Formula & Space group & Case & Functional & Surface energy σ [J/m2] \\
\hline
Nb3Si2 & P4/mbm & (211) surface & DFT-r2SCAN & 2.1 \\
Ti4O5 & I4/m & (130) surface & DFT-r2SCAN & 1.1 \\
(11$\bar{1}$) Al$_2$Te$_6$Zn$_3$ surface & C2, no. 5 & - & r2SCAN+rVV10 & 0.5 \\
(001) As$_2$OSr$_4$ surface & I4/mmm, no. 139 & - & r2SCAN+rVV10 & 0.7 \\
Ta3W2 & I4/mmm & (112) surface & r2SCAN+rVV10 & 3.5 \\
(10$\bar{2}$) BFeMn surface & C2/m, no. 12 & - & DFT-r2SCAN & 2.5 \\
(230) low-temperature lithium arsenate surface & - & - & DFT-r2SCAN & 0.6 \\
(0001) C$_2$CdTi$_3$ MAX phase surface & - & - & DFT-r2SCAN & 1.6 \\